{"compound": "LaLuAl2O6", "space_group": "P4/mmm", "system": "at 6 GPa", "method": "r2SCAN", "remark": "doubtful", "harmonic average of the effective mass of holes over crystal directions [m₀]": 0.860}
{"compound": "C4Br4S3", "space_group": "P-1", "system": "+1.5% biaxial strain in the (010) plane, other dimensions held", "method": "LDA", "remark": "doubtful", "harmonic average of the effective mass of holes over crystal directions [m₀]": 3.468}
{"compound": "CdAt2", "space_group": "P63mc", "method": "GAM", "harmonic average of the effective mass of holes over crystal directions [m₀]": 0.602}
{"compound": "β-tridymite SiO₂", "space_group": "P6₃/mmc", "system": "sheared by +1.5% between the [11-20] and [0001] axes", "method": "r2SCAN", "remark": "doubtful", "harmonic average of the effective mass of holes over crystal directions [m₀]": 1.471}